First-principles data

r2SCAN with HSE06's shift predicts that Sb2SeS glass (remark: a learned potential made the glass) has a refractive index at 1550 nm of 3.663.
r2SCAN with HSE06's shift predicts that Sb-Te-Ge glass (35 at.% Te and 24 at.% Ge, balance Sb) (remark: a learned potential made the glass) has a refractive index at 1550 nm of 5.450.
r2SCAN with HSE06's shift predicts that amorphous Ge47Si20S26Te7 (remark: a learned potential made the glass) has a refractive index at 1550 nm of 3.932.
r2SCAN with HSE06's shift gives Se-As-Te glass (31 at.% As and 17 at.% Te, balance Se) (remark: a learned potential made the glass) a refractive index at 1550 nm of 3.232.